DFT results

hybrid DFT (HSE06) predicts that orthorhombic V4Pd [Fmmm] (under 12 GPa) has a cell volume per atom of 12.7 Å³/atom.
LAK gives orthorhombic TaPd3Si5 [Imm2] (remark: doubtful: it includes the strain energy of another functional's geometry) a formation energy from the elements of 0.08 eV/atom.
DFT (PBEsol) gives tetragonal Co2WSi3 [P-4m2] a cell volume per atom of 13.3 Å³/atom.
DFT (r2SCAN) predicts that alpha-diplatinum silicide has a Debye characteristic temperature from elastic data of 291.3 K.
vdW-DF2 gives rhombohedral AsAt3 [R-3] an electron band mass of 0.41 mₑ.
MACE-MPA-0 (machine-learned potential) predicts that AgSn2Sb [R-3m] (-1.5% biaxial strain in the (0001) plane) has a cell volume per atom of 26.7 Å³/atom.
PET-OMat-S (machine-learned potential) gives trigonal Ru6Al4CuNi [P3m1] a formation energy from the elements of -0.05 eV/atom.
DFT (PBEsol) gives orthorhombic HfTi4N5 [Immm] (uniaxially strained by +0.5% along [010]) a cell volume per atom of 9.8 Å³/atom.
DFT (r2SCAN) predicts that monoclinic WMo3N4 [C2/m] (uniaxially strained by +2% along [001]) has a calculated energy band gap of 0.00 eV.
MACE-MPA-0 (machine-learned potential) predicts that monoclinic ScW5 [C2/m] has a bulk modulus K of 272 GPa.
rev-vdW-DF2 predicts that LaAuAl [P-6m2] has a cell volume per atom of 23.9 Å³/atom.
OFR2 gives cubic CsNa2Bi [Fm-3m] a cell volume per atom of 33.4 Å³/atom.
SG4 predicts that monoclinic In4BAs3Sb2 [Cm] (+2% (001) biaxial strain) has a total energy per atom referenced to zero strain of 6.146 meV per atom and an average in-plane stress (σxx + σyy)/2 (tensile > 0) of 1.831 GPa.
PBEsol+DMFT gives cubic Be5Fe [F-43m] (uniaxially strained by +1.5% along [001]) a calculated energy band gap of 0.00 eV.
DFT (PBEsol) predicts that Pt8Li [I4/mmm] has a bulk modulus K of 254 GPa.
DFT (PBEsol) predicts that Ag2C3S3 [P-1] has a formation energy from the elements of 0.11 eV/atom.
DFT (r2SCAN) gives orthorhombic Ti5Ga [Cmmm] a formation energy from the elements of -0.21 eV/atom.
DFT (r2SCAN) predicts that hexagonal Sc2NbB6 [P6/mmm] (+1.8% shear, axes [11-20] and [1-100]) has a mean nearest-neighbour (NN) spacing of 2.010 Å, a minimum distance from B to its nearest neighbors of 1.771 Å and a largest B–ligand distance in the first coordination shell of 1.846 Å.
Stillinger-Weber (force field) predicts that Cd4SSe2Te [Amm2] (at 8 GPa) has a cell volume per atom of 25.0 Å³/atom.
DFT (PBEsol) predicts that triclinic Cd4Sn4PNAs6 [P1] (remark: doubtful: the result may have an error that comes from the set-up or the analysis) has an average first-shell bond length around the Cd site of 2.529 Å.
CHGNet 0.3.0 (machine-learned potential) predicts that tetragonal MnFeZrGe2 [I-4m2] (+2% (110) biaxial strain) has a cell volume per atom of 15.6 Å³/atom.
HSE12s predicts that tetragonal Mn5Ga2Ge [I-4m2] (-1% (001) biaxial strain) (remark: not the ground state) has a calculated energy band gap of 0.00 eV.
PET-MAD-S 1.6 (machine-learned potential) gives monoclinic Nb4Pt2In5 [P2/m] a lowest optical-branch frequency at the BZ center (negative for an imaginary mode) of 60.53 1/cm.
r²SCANh predicts that WO2F2 [Cmcm] has a calculated smallest direct gap of 5.040 eV.